Relaxed structures from a DFT study of the N-terminated rock-salt TaN(111) / fcc Cu(111) junction

They can include metastable forms and reference structures, such as a clean host or a free molecule. Learned potentials proposed many of the starting structures, and made any amorphous part.

The stack (Cu65N36Ta36), relaxed in r2SCAN under constraints:
137
Lattice="9.2216 0 0 -4.6108 7.9861 0 0 0 32" pbc="T T F"
Ta 1.537 0.887 6.5
Ta 4.611 0.887 6.5
Ta 7.685 0.887 6.5
Ta 0 3.549 6.5
Ta 3.074 3.549 6.5
Ta 6.148 3.549 6.5
Ta -1.537 6.211 6.5
Ta 1.537 6.211 6.5
Ta 4.611 6.211 6.5
N 0 1.775 7.791
N 3.074 1.775 7.791
N 6.148 1.775 7.791
N -1.537 4.437 7.791
N 1.537 4.437 7.791
N 4.611 4.437 7.791
N -3.074 7.099 7.791
N 0 7.099 7.791
N 3.074 7.099 7.791
Ta 0 0 9.083
Ta 3.074 0 9.083
Ta 6.148 0 9.083
Ta -1.537 2.662 9.083
Ta 1.537 2.662 9.083
Ta 4.611 2.662 9.083
Ta -3.074 5.324 9.083
Ta 0 5.324 9.083
Ta 3.074 5.324 9.083
N 1.538 6.211 10.203
N 7.719 0.849 10.252
N 3.027 3.537 10.253
N -1.528 6.257 10.253
N 1.538 0.886 10.398
N 4.596 0.922 10.396
N -0.022 3.526 10.396
N 6.151 3.56 10.409
N 4.649 6.205 10.397
Ta 1.55 4.531 11.602
Ta 0.075 7.046 11.599
Ta 2.99 7.06 11.604
Ta 6.306 1.708 11.695
Ta 4.462 4.341 11.708
Ta -1.541 4.617 11.715
Ta -0.143 1.7 11.756
Ta 3.081 1.94 11.763
Ta -2.933 7.016 11.768
N 3.138 0.067 12.854
N 1.452 2.683 12.852
N 4.635 7.901 12.853
N 4.797 2.629 12.971
N -1.6 2.839 12.969
N 6.024 5.184 12.972
N 0.142 5.375 13.035
N 2.971 5.421 13.034
N 1.509 7.857 13.019
Ta 7.726 0.917 14.092
Ta 3.08 3.503 14.095
Ta -1.58 6.235 14.097
Ta 4.527 0.891 14.215
Ta 0.043 3.466 14.214
Ta 4.661 6.292 14.223
Ta 6.148 3.555 14.557
Ta 1.534 6.199 14.687
N 6.136 1.716 15.267
N -1.47 4.456 15.266
N 4.567 4.486 15.277
N -0.126 1.807 15.365
N 3.186 1.872 15.369
N 1.54 4.354 15.382
N -3.041 6.972 15.376
N -0.061 7.133 15.378
N 3.124 7.145 15.365
Ta 1.548 0.893 15.698
Cu 5.974 2.077 17.229
Cu -1.627 4.123 17.23
Cu 5.015 4.499 17.235
Cu 0.159 5.948 17.329
Cu 2.096 7.629 17.306
Cu 4.117 0.279 17.389
Cu -0.733 1.574 17.371
Cu 3.317 2.598 17.363
Cu 0.888 3.446 17.367
Cu 2.596 5.154 17.373
Cu -2.404 6.545 17.367
Cu 4.432 7.024 17.453
Cu 1.595 0.913 18.036
Cu 5.584 0.705 19.34
Cu 7.271 2.597 19.31
Cu 4.823 3.138 19.314
Cu -0.215 4.468 19.345
Cu -2.697 4.989 19.313
Cu 8.02 0.133 19.413
Cu 2.312 3.73 19.406
Cu 4.046 5.549 19.384
Cu 1.599 6.248 19.385
Cu -0.925 6.87 19.404
Cu 3.189 1.334 19.606
Cu 0.435 2.09 19.602
Cu -3.426 7.314 19.623
Cu 6.939 1.13 21.449
Cu 6.208 3.575 21.425
Cu 1.233 4.805 21.443
Cu -1.261 5.432 21.446
Cu 0.542 7.27 21.446
Cu 0.17 0.513 21.513
Cu 4.515 1.742 21.522
Cu 1.96 2.349 21.512
Cu -0.58 3.025 21.521
Cu 3.722 4.16 21.456
Cu 5.469 5.959 21.53
Cu 3.019 6.639 21.451
Cu -1.942 7.866 21.518
Cu 4.083 0.301 23.522
Cu 1.6 0.915 23.522
Cu -0.882 1.529 23.522
Cu 5.857 2.144 23.522
Cu 3.374 2.758 23.522
Cu 0.891 3.372 23.522
Cu -1.592 3.987 23.522
Cu 5.148 4.601 23.522
Cu 2.664 5.215 23.522
Cu 0.182 5.83 23.522
Cu -2.301 6.444 23.522
Cu 4.438 7.058 23.522
Cu 1.955 7.672 23.522
Cu 7.985 0.096 25.57
Cu 5.502 0.71 25.57
Cu 3.019 1.325 25.57
Cu 0.536 1.939 25.57
Cu 7.276 2.553 25.57
Cu 4.793 3.168 25.57
Cu 2.31 3.782 25.57
Cu -0.173 4.396 25.57
Cu -2.656 5.011 25.57
Cu 4.083 5.625 25.57
Cu 1.6 6.239 25.57
Cu -0.882 6.853 25.57
Cu -3.365 7.468 25.57

The stack (Cu65N36Ta36), relaxed in r2SCAN under constraints:
137
Lattice="9.2216 0 0 -4.6108 7.9861 0 0 0 32" pbc="T T F"
Ta 1.537 0.887 6.5
Ta 4.611 0.887 6.5
Ta 7.685 0.887 6.5
Ta 0 3.549 6.5
Ta 3.074 3.549 6.5
Ta 6.148 3.549 6.5
Ta -1.537 6.211 6.5
Ta 1.537 6.211 6.5
Ta 4.611 6.211 6.5
N 0 1.775 7.791
N 3.074 1.775 7.791
N 6.148 1.775 7.791
N -1.537 4.437 7.791
N 1.537 4.437 7.791
N 4.611 4.437 7.791
N -3.074 7.099 7.791
N 0 7.099 7.791
N 3.074 7.099 7.791
Ta 0 0 9.083
Ta 3.074 0 9.083
Ta 6.148 0 9.083
Ta -1.537 2.662 9.083
Ta 1.537 2.662 9.083
Ta 4.611 2.662 9.083
Ta -3.074 5.324 9.083
Ta 0 5.324 9.083
Ta 3.074 5.324 9.083
N 1.539 0.891 10.207
N 6.141 3.549 10.207
N 1.541 6.206 10.207
N 4.608 0.892 10.423
N 7.687 0.885 10.428
N 0.006 3.546 10.423
N 3.076 3.547 10.424
N -1.536 6.209 10.425
N 4.606 6.205 10.423
Ta 0.124 1.701 11.683
Ta 2.948 1.703 11.684
Ta 6.149 1.913 11.678
Ta -1.658 4.357 11.672
Ta 4.733 4.36 11.685
Ta 1.541 4.576 11.681
Ta 0.127 7.03 11.671
Ta 2.951 7.024 11.683
Ta -3.079 7.237 11.67
N 6.147 0.084 12.91
N -1.46 2.618 12.91
N 4.541 2.616 12.912
N 1.534 2.741 12.914
N -0.075 5.277 12.9
N 3.146 5.283 12.914
N -3.073 5.407 12.902
N -1.46 7.94 12.9
N 4.537 7.938 12.91
Ta 4.602 0.894 14.246
Ta 7.686 0.886 14.231
Ta 3.075 3.549 14.227
Ta 0.011 3.551 14.246
Ta -1.536 6.211 14.226
Ta 4.607 6.199 14.246
N 6.144 1.741 15.292
N -0.025 1.793 15.295
N 3.085 1.781 15.302
N 1.539 4.416 15.305
N 4.596 4.44 15.306
N -1.515 4.452 15.276
N -3.069 7.07 15.275
N -0.022 7.106 15.272
N 3.104 7.11 15.296
Ta 1.524 0.877 16.014
Ta 6.162 3.541 16.012
Ta 1.537 6.222 16.012
Cu 7.611 0.868 18.326
Cu 5.168 1.503 18.288
Cu 2.655 2.078 18.306
Cu 0.167 2.668 18.282
Cu 4.44 3.957 18.29
Cu 1.92 4.561 18.291
Cu -0.542 5.152 18.307
Cu -3.041 5.785 18.312
Cu 3.674 6.421 18.286
Cu -1.246 7.642 18.315
Cu 0.904 0.249 18.422
Cu 6.896 3.349 18.434
Cu 1.21 6.99 18.424
Cu 4.073 2.517 20.342
Cu 1.591 3.122 20.341
Cu 3.356 4.964 20.338
Cu 4.777 0.07 20.373
Cu 2.318 0.666 20.418
Cu -0.195 1.286 20.39
Cu 6.553 1.884 20.396
Cu -0.877 3.73 20.375
Cu 5.833 4.373 20.414
Cu 0.864 5.561 20.41
Cu -1.604 6.195 20.35
Cu 5.118 6.798 20.372
Cu 2.659 7.429 20.394
Cu 6.199 0.456 22.429
Cu 3.725 1.083 22.428
Cu 1.236 1.693 22.415
Cu -1.25 2.304 22.429
Cu 5.486 2.916 22.415
Cu 3.007 3.531 22.403
Cu 0.529 4.135 22.427
Cu -1.95 4.763 22.418
Cu 4.769 5.376 22.427
Cu 2.301 5.983 22.413
Cu -0.191 6.607 22.418
Cu -2.669 7.208 22.418
Cu 4.075 7.833 22.428
Cu 0.883 0.257 24.46
Cu 7.621 0.872 24.46
Cu 5.139 1.486 24.46
Cu 2.656 2.1 24.46
Cu 0.173 2.714 24.46
Cu 6.912 3.329 24.46
Cu 4.429 3.943 24.46
Cu 1.947 4.557 24.46
Cu -0.536 5.172 24.46
Cu -3.019 5.786 24.46
Cu 3.72 6.4 24.46
Cu 1.237 7.015 24.46
Cu -1.245 7.629 24.46
Cu 4.784 0.052 26.508
Cu 2.301 0.667 26.508
Cu -0.181 1.281 26.508
Cu 6.557 1.895 26.508
Cu 4.075 2.51 26.508
Cu 1.592 3.124 26.508
Cu -0.891 3.738 26.508
Cu 5.848 4.353 26.508
Cu 3.365 4.967 26.508
Cu 0.883 5.581 26.508
Cu -1.6 6.196 26.508
Cu 5.139 6.81 26.508
Cu 2.656 7.424 26.508

The stack (Cu65N36Ta36), relaxed in r2SCAN under constraints:
137
Lattice="9.2216 0 0 -4.6108 7.9861 0 0 0 32" pbc="T T F"
Ta 1.537 0.887 6.5
Ta 4.611 0.887 6.5
Ta 7.685 0.887 6.5
Ta 0 3.549 6.5
Ta 3.074 3.549 6.5
Ta 6.148 3.549 6.5
Ta -1.537 6.211 6.5
Ta 1.537 6.211 6.5
Ta 4.611 6.211 6.5
N 0 1.775 7.791
N 3.074 1.775 7.791
N 6.148 1.775 7.791
N -1.537 4.437 7.791
N 1.537 4.437 7.791
N 4.611 4.437 7.791
N -3.074 7.099 7.791
N 0 7.099 7.791
N 3.074 7.099 7.791
Ta 0 0 9.083
Ta 3.074 0 9.083
Ta 6.148 0 9.083
Ta -1.537 2.662 9.083
Ta 1.537 2.662 9.083
Ta 4.611 2.662 9.083
Ta -3.074 5.324 9.083
Ta 0 5.324 9.083
Ta 3.074 5.324 9.083
N -0.017 3.637 10.233
N 1.508 6.219 10.218
N 4.641 0.811 10.315
N 7.594 0.858 10.278
N 3.001 3.58 10.306
N 6.294 3.614 10.279
N -1.503 6.141 10.34
N 4.58 6.181 10.373
N 0.935 1.211 10.881
Ta 2.961 1.695 11.428
Ta -3.004 7.25 11.494
Ta 6.125 1.866 11.58
Ta 4.661 4.246 11.584
Ta 1.589 4.575 11.659
Ta 0.056 6.996 11.654
Ta 2.904 7.039 11.694
Ta -1.658 4.414 11.856
N -0.046 5.248 12.637
N 3.125 0.02 12.748
N 7.703 2.609 12.682
N 6.125 0.029 12.818
N 4.524 2.558 12.818
N 1.754 2.802 12.826
N 6.079 5.374 12.75
N 4.577 7.705 12.828
N 3.183 5.238 12.872
Ta 0.124 1.677 12.96
Ta 4.628 0.761 13.981
Ta 3.014 3.539 14.316
Ta 4.772 6.186 14.263
N 0.074 1.675 15.093
N 4.638 4.388 15.158
N 3.243 1.808 15.259
N 1.553 4.387 15.285
N 3.131 6.999 15.287
N -0.017 7.111 15.305
N -3.149 7.172 15.347
N 6.112 1.63 15.354
N -1.64 4.41 15.527
Ta 7.727 0.816 16.046
Ta 6.01 3.404 16.144
Ta 1.519 6.165 16.059
Ta 1.769 1.045 16.161
Ta 0.008 3.497 16.214
Ta -1.57 6.28 16.164
Cu 0.442 4.945 18.324
Cu 8.729 0.549 18.428
Cu 6.108 1.17 18.354
Cu 3.599 1.777 18.373
Cu 1.151 2.391 18.378
Cu -1.391 2.915 18.374
Cu 2.873 4.284 18.363
Cu 4.736 6.052 18.401
Cu 2.3 6.803 18.42
Cu -0.227 7.313 18.369
Cu -2.638 7.808 18.434
Cu -2.07 5.325 18.516
Cu 5.316 3.598 18.553
Cu 2.584 2.816 20.439
Cu 0.087 3.432 20.42
Cu 1.867 5.283 20.447
Cu 3.318 0.344 20.478
Cu 0.852 0.958 20.487
Cu 7.559 1.547 20.48
Cu 5.061 2.144 20.491
Cu 6.837 3.98 20.543
Cu 4.325 4.66 20.492
Cu -0.61 5.877 20.481
Cu -3.09 6.47 20.503
Cu 3.678 7.11 20.475
Cu 1.164 7.719 20.466
Cu 7.202 0.126 22.52
Cu 4.721 0.739 22.535
Cu 2.245 1.373 22.519
Cu -0.243 1.985 22.507
Cu 6.49 2.573 22.539
Cu 4.005 3.204 22.514
Cu 1.525 3.821 22.496
Cu -0.95 4.437 22.528
Cu 5.772 5.046 22.535
Cu 3.293 5.668 22.526
Cu 0.818 6.272 22.516
Cu -1.669 6.898 22.524
Cu -4.15 7.51 22.535
Cu 8.624 0.551 24.562
Cu 6.141 1.165 24.562
Cu 3.658 1.78 24.562
Cu 1.176 2.394 24.562
Cu -1.307 3.008 24.562
Cu 5.432 3.623 24.562
Cu 2.949 4.237 24.562
Cu 0.466 4.851 24.562
Cu -2.017 5.466 24.562
Cu 4.723 6.08 24.562
Cu 2.24 6.694 24.562
Cu -0.242 7.309 24.562
Cu -2.725 7.923 24.562
Cu 3.304 0.346 26.61
Cu 0.821 0.961 26.61
Cu 7.56 1.575 26.61
Cu 5.077 2.189 26.61
Cu 2.594 2.804 26.61
Cu 0.111 3.418 26.61
Cu 6.851 4.032 26.61
Cu 4.368 4.647 26.61
Cu 1.885 5.261 26.61
Cu -0.598 5.875 26.61
Cu -3.08 6.489 26.61
Cu 3.659 7.104 26.61
Cu 1.176 7.718 26.61

The stack (Cu65N36Ta36), relaxed in r2SCAN under constraints:
137
Lattice="9.2216 0 0 -4.6108 7.9861 0 0 0 32" pbc="T T F"
Ta 1.537 0.887 6.5
Ta 4.611 0.887 6.5
Ta 7.685 0.887 6.5
Ta 0 3.549 6.5
Ta 3.074 3.549 6.5
Ta 6.148 3.549 6.5
Ta -1.537 6.211 6.5
Ta 1.537 6.211 6.5
Ta 4.611 6.211 6.5
N 0 1.775 7.791
N 3.074 1.775 7.791
N 6.148 1.775 7.791
N -1.537 4.437 7.791
N 1.537 4.437 7.791
N 4.611 4.437 7.791
N -3.074 7.099 7.791
N 0 7.099 7.791
N 3.074 7.099 7.791
Ta 0 0 9.083
Ta 3.074 0 9.083
Ta 6.148 0 9.083
Ta -1.537 2.662 9.083
Ta 1.537 2.662 9.083
Ta 4.611 2.662 9.083
Ta -3.074 5.324 9.083
Ta 0 5.324 9.083
Ta 3.074 5.324 9.083
N 4.482 0.813 10.35
N 7.814 0.813 10.35
N 1.537 1.038 10.351
N -0.13 3.476 10.35
N 3.204 3.475 10.351
N 6.147 3.7 10.353
N -1.408 6.136 10.351
N 4.481 6.136 10.35
N 1.537 6.362 10.351
Ta 6.148 1.775 11.356
Ta 1.537 4.437 11.355
Ta -3.074 7.1 11.355
Ta 0.001 1.777 11.92
Ta 3.073 1.776 11.92
Ta -1.537 4.438 11.925
Ta 4.61 4.438 11.925
Ta -0.001 7.102 11.92
Ta 3.075 7.101 11.921
N 6.148 0.028 12.651
N 4.633 2.648 12.653
N 7.661 2.649 12.653
N 1.537 2.69 12.654
N 0.025 5.313 12.652
N 3.048 5.312 12.651
N -3.074 5.354 12.653
N -4.586 7.975 12.652
N -1.562 7.974 12.652
N 4.6 4.418 15.547
N -1.547 4.461 15.545
N -0.02 7.136 15.548
N 3.112 7.105 15.548
N 6.174 1.779 15.563
N 1.522 4.405 15.559
N 0.037 1.755 15.728
N 3.037 1.761 15.728
N -3.07 7.147 15.738
Ta 1.539 6.215 16.33
Ta 4.643 0.898 16.44
Ta -0.021 3.576 16.439
Ta 6.152 3.556 16.38
Ta -1.494 6.208 16.449
Ta 4.605 6.184 16.44
Ta 7.664 0.858 16.452
Ta 3.064 3.591 16.451
Ta 1.539 0.891 16.673
Cu 2.698 5.279 18.616
Cu 0.143 5.687 18.616
Cu 1.777 7.689 18.618
Cu 3.842 0.032 18.731
Cu 5.897 2.099 18.692
Cu 1.134 3.322 18.731
Cu -1.686 4.067 18.686
Cu 5.015 4.503 18.687
Cu 4.255 7.323 18.729
Cu -0.818 1.778 18.803
Cu 3.48 2.497 18.805
Cu -2.654 6.399 18.805
Cu 1.542 0.898 19.134
Cu 1.54 6.22 20.736
Cu 7.87 0.143 20.814
Cu 5.402 0.68 20.762
Cu 7.199 2.566 20.839
Cu 4.767 3.15 20.84
Cu 2.333 3.778 20.814
Cu -0.203 4.35 20.761
Cu -2.733 4.964 20.84
Cu 4.033 5.648 20.762
Cu -0.971 6.758 20.816
Cu 3.01 1.285 20.961
Cu 0.471 1.975 20.959
Cu -3.471 7.419 20.959
Cu 1.188 4.793 22.844
Cu 2.955 6.631 22.843
Cu 0.481 7.242 22.844
Cu 0.101 0.488 22.916
Cu 6.846 1.104 22.874
Cu 4.406 1.725 22.908
Cu 1.907 2.35 22.916
Cu -0.605 2.965 22.907
Cu 6.152 3.561 22.904
Cu 3.678 4.189 22.874
Cu -1.288 5.388 22.874
Cu 5.436 5.992 22.906
Cu -1.994 7.84 22.916
Cu 4.029 0.292 24.928
Cu 1.546 0.906 24.928
Cu 8.286 1.52 24.928
Cu 5.803 2.134 24.928
Cu 3.32 2.749 24.928
Cu 0.837 3.363 24.928
Cu -1.646 3.977 24.928
Cu 5.093 4.592 24.928
Cu 2.61 5.206 24.928
Cu 0.128 5.82 24.928
Cu -2.355 6.435 24.928
Cu 4.384 7.049 24.928
Cu 1.901 7.663 24.928
Cu 7.931 0.087 26.976
Cu 5.448 0.701 26.976
Cu 2.965 1.315 26.976
Cu 0.482 1.93 26.976
Cu 7.221 2.544 26.976
Cu 4.739 3.158 26.976
Cu 2.256 3.773 26.976
Cu -0.227 4.387 26.976
Cu -2.71 5.001 26.976
Cu 4.029 5.616 26.976
Cu 1.546 6.23 26.976
Cu -0.936 6.844 26.976
Cu -3.419 7.459 26.976

The stack (Cu61N36Ta36), relaxed in r2SCAN under constraints:
133
Lattice="9.2216 0 0 -4.6108 7.9861 0 0 0 32" pbc="T T F"
Ta 1.537 0.887 6.5
Ta 4.611 0.887 6.5
Ta 7.685 0.887 6.5
Ta 0 3.549 6.5
Ta 3.074 3.549 6.5
Ta 6.148 3.549 6.5
Ta -1.537 6.211 6.5
Ta 1.537 6.211 6.5
Ta 4.611 6.211 6.5
N 0 1.775 7.791
N 3.074 1.775 7.791
N 6.148 1.775 7.791
N -1.537 4.437 7.791
N 1.537 4.437 7.791
N 4.611 4.437 7.791
N -3.074 7.099 7.791
N 0 7.099 7.791
N 3.074 7.099 7.791
Ta 0 0 9.083
Ta 3.074 0 9.083
Ta 6.148 0 9.083
Ta -1.537 2.662 9.083
Ta 1.537 2.662 9.083
Ta 4.611 2.662 9.083
Ta -3.074 5.324 9.083
Ta 0 5.324 9.083
Ta 3.074 5.324 9.083
N 7.734 0.867 10.248
N 1.539 6.211 10.19
N 3.032 3.516 10.251
N -1.548 6.266 10.252
N 1.538 0.885 10.397
N 4.61 0.939 10.402
N -0.047 3.525 10.403
N 6.149 3.55 10.411
N 4.656 6.184 10.403
Ta 1.55 4.515 11.554
Ta 0.065 7.046 11.555
Ta 2.998 7.072 11.556
Ta 6.346 1.688 11.704
Ta 4.436 4.308 11.707
Ta -1.558 4.652 11.709
Ta -0.121 1.698 11.773
Ta 3.067 1.919 11.779
Ta -2.947 7.035 11.784
N 3.184 0.055 12.857
N 4.778 2.585 12.932
N 1.435 2.726 12.857
N -1.554 2.843 12.931
N 5.998 5.217 12.93
N 4.604 7.866 12.858
N 0.107 5.342 12.974
N 3.008 5.407 12.972
N 1.5 7.887 12.973
Ta 7.72 0.922 14.096
Ta 3.086 3.503 14.095
Ta -1.584 6.225 14.097
Ta 4.431 0.959 14.302
Ta 0.03 3.36 14.298
Ta 4.765 6.333 14.301
Ta 6.148 3.552 14.377
Ta 1.538 6.212 14.549
N 6.126 1.726 15.23
N -1.482 4.442 15.232
N 4.579 4.482 15.232
N 1.509 4.379 15.27
N 3.139 7.104 15.268
N -0.035 7.152 15.269
N -0.036 1.686 15.438
N 3.015 1.853 15.439
N -2.976 7.114 15.441
Ta 1.537 0.888 16.303
Cu 5.815 2.044 17.116
Cu -1.601 4.013 17.116
Cu 5.008 4.596 17.117
Cu 8.207 1.447 17.155
Cu 3.299 2.818 17.157
Cu 1.391 4.702 17.155
Cu -2.28 6.384 17.156
Cu 2.926 6.836 17.153
Cu 0.303 7.094 17.155
Cu 2.936 1.216 18.946
Cu 0.544 1.946 18.949
Cu -3.502 7.496 18.939
Cu 5.429 0.645 19.08
Cu 7.224 2.55 19.107
Cu 4.74 3.118 19.108
Cu -0.201 4.392 19.079
Cu -2.748 4.986 19.107
Cu 3.981 5.62 19.081
Cu 1.535 6.215 19.11
Cu 7.912 0.111 19.156
Cu 2.28 3.735 19.158
Cu -0.984 6.807 19.157
Cu 0.129 0.496 21.12
Cu 4.351 1.692 21.113
Cu 1.898 2.298 21.122
Cu -0.572 2.926 21.113
Cu 5.434 6.032 21.112
Cu -2.036 7.852 21.121
Cu 6.84 1.108 21.157
Cu 6.146 3.549 21.155
Cu 3.684 4.168 21.157
Cu 1.189 4.772 21.152
Cu -1.308 5.373 21.157
Cu 2.955 6.631 21.153
Cu 0.462 7.232 21.152
Cu 4.021 0.276 23.174
Cu 1.538 0.89 23.174
Cu 8.277 1.505 23.174
Cu 5.794 2.119 23.174
Cu 3.312 2.733 23.174
Cu 0.829 3.348 23.174
Cu -1.654 3.962 23.174
Cu 5.085 4.576 23.174
Cu 2.602 5.19 23.174
Cu 0.12 5.805 23.174
Cu -2.363 6.419 23.174
Cu 4.376 7.033 23.174
Cu 1.893 7.648 23.174
Cu 7.922 0.071 25.221
Cu 5.44 0.685 25.221
Cu 2.957 1.3 25.221
Cu 0.474 1.914 25.221
Cu 7.213 2.528 25.221
Cu 4.73 3.143 25.221
Cu 2.248 3.757 25.221
Cu -0.235 4.371 25.221
Cu -2.718 4.986 25.221
Cu 4.021 5.6 25.221
Cu 1.538 6.214 25.221
Cu -0.944 6.829 25.221
Cu -3.427 7.443 25.221

The stack (Cu61N36Ta36), relaxed in r2SCAN under constraints:
133
Lattice="9.2216 0 0 -4.6108 7.9861 0 0 0 32" pbc="T T F"
Ta 1.537 0.887 6.5
Ta 4.611 0.887 6.5
Ta 7.685 0.887 6.5
Ta 0 3.549 6.5
Ta 3.074 3.549 6.5
Ta 6.148 3.549 6.5
Ta -1.537 6.211 6.5
Ta 1.537 6.211 6.5
Ta 4.611 6.211 6.5
N 0 1.775 7.791
N 3.074 1.775 7.791
N 6.148 1.775 7.791
N -1.537 4.437 7.791
N 1.537 4.437 7.791
N 4.611 4.437 7.791
N -3.074 7.099 7.791
N 0 7.099 7.791
N 3.074 7.099 7.791
Ta 0 0 9.083
Ta 3.074 0 9.083
Ta 6.148 0 9.083
Ta -1.537 2.662 9.083
Ta 1.537 2.662 9.083
Ta 4.611 2.662 9.083
Ta -3.074 5.324 9.083
Ta 0 5.324 9.083
Ta 3.074 5.324 9.083
N 4.604 0.902 10.296
N -0.007 3.554 10.284
N 4.602 6.232 10.291
N 1.689 0.901 10.379
N 7.545 0.888 10.378
N 2.935 3.542 10.375
N 6.299 3.556 10.375
N -1.686 6.218 10.375
N 1.698 6.23 10.378
Ta 0.004 1.727 11.432
Ta 4.616 4.394 11.408
Ta 0.005 7.048 11.413
Ta 3.222 1.827 11.726
Ta 6.001 1.833 11.695
Ta -1.381 4.492 11.7
Ta 1.387 4.493 11.671
Ta -3.23 7.162 11.694
Ta 3.231 7.162 11.727
N 3.094 0.007 12.816
N 6.135 0.017 12.816
N -1.519 2.681 12.833
N 1.525 2.692 12.835
N -3.082 5.343 12.816
N 3.088 5.331 12.815
N 0.019 0.225 13.001
N 4.624 2.883 12.978
N 0.013 5.516 12.975
Ta 4.62 0.99 14.28
Ta -0.004 3.649 14.331
Ta 3.082 3.662 14.323
Ta 6.15 3.659 14.324
Ta -1.524 6.325 14.312
Ta 1.534 6.322 14.315
Ta 4.62 6.319 14.285
Ta 1.533 1.015 14.367
Ta 7.708 0.999 14.362
N 3.082 0.113 15.393
N 6.158 0.108 15.394
N -1.54 2.764 15.431
N 1.539 2.788 15.432
N 4.613 2.762 15.429
N -3.053 5.442 15.387
N 0.001 5.44 15.437
N 3.074 5.454 15.385
N 0.017 0.114 15.472
Cu 3.404 0.227 17.249
Cu 6.912 2.65 17.183
Cu 1.741 3.501 17.198
Cu -4.099 7.543 17.217
Cu 1.434 7.723 17.241
Cu 4.311 3.009 17.271
Cu 6.084 5.12 17.253
Cu 3.383 5.565 17.252
Cu -0.3 5.686 17.27
Cu 8.779 0.486 19.21
Cu 6.355 1.151 19.175
Cu 3.855 1.64 19.224
Cu 1.397 2.219 19.204
Cu -1.026 2.945 19.2
Cu 5.698 3.561 19.2
Cu 3.169 4.092 19.203
Cu 0.756 4.714 19.197
Cu -1.747 5.369 19.231
Cu 4.895 6.003 19.202
Cu 2.431 6.636 19.221
Cu -0.021 7.217 19.196
Cu -2.564 7.777 19.198
Cu 7.772 1.494 21.247
Cu 4.589 4.546 21.249
Cu 1.393 7.647 21.248
Cu 3.509 0.233 21.254
Cu 1.03 0.846 21.251
Cu 5.285 2.104 21.254
Cu 2.814 2.698 21.264
Cu 0.351 3.315 21.25
Cu -2.142 3.935 21.265
Cu 2.124 5.17 21.261
Cu -0.351 5.771 21.252
Cu -2.863 6.371 21.261
Cu 3.873 7.009 21.264
Cu 7.433 0.048 23.291
Cu 4.95 0.663 23.291
Cu 2.467 1.277 23.291
Cu -0.016 1.892 23.291
Cu 6.723 2.506 23.291
Cu 4.24 3.12 23.291
Cu 1.758 3.735 23.291
Cu -0.725 4.349 23.291
Cu 6.014 4.963 23.291
Cu 3.531 5.578 23.291
Cu 1.048 6.192 23.291
Cu -1.434 6.806 23.291
Cu -3.917 7.42 23.291
Cu 8.851 0.458 25.338
Cu 6.369 1.073 25.338
Cu 3.886 1.687 25.338
Cu 1.403 2.301 25.338
Cu -1.08 2.915 25.338
Cu 5.659 3.53 25.338
Cu 3.176 4.144 25.338
Cu 0.694 4.758 25.338
Cu -1.789 5.373 25.338
Cu 4.95 5.987 25.338
Cu 2.467 6.601 25.338
Cu -0.016 7.216 25.338
Cu -2.498 7.83 25.338
